Calculated properties

| Compound | Case | Functional | Remark | Core-level W 4f7/2 binding energy (from the Fermi level, calibrated to one measured line) [eV] | Core-level W 4f7/2 binding-energy shift (relative to the substrate's own line) [eV] |
|---|---|---|---|---|---|
| adsorbate-free W(110) | surface W atom (bonded to H and 10 W, and to C and Al of the adsorbate; 0.1 Å above the adsorbate-free surface's top heavy atom) beside reacted AlMe3 (split into CH3Al (on W) and 2 × CH3 (on W)), surface concentration Γ = 0.88 nm⁻² | PBEsol ΔSCF on r2SCAN+rVV10 geometries | its lab check passed, but had no case like this; other products may be lower | 31.34 | -0.05 |